First-principles data

Within r2SCAN, the copper interstitial (Cu_i) in antiferroelectric O3PbZr (remark: this charge state isn't settled) is found to have a distance from the Cu atom to its nearest neighbour, O (charge -3) of 2.07 Å and a distance from the Cu atom to its nearest neighbour, O (charge -5) of 2.10 Å.

Within HSE06, the copper interstitial (Cu_i) in rutile GeO2 is found to have a distance from the Cu atom to its nearest neighbour, O (charge +2) of 1.80 Å and a distance from the Cu atom to its nearest neighbour, O (charge +1) of 1.93 Å.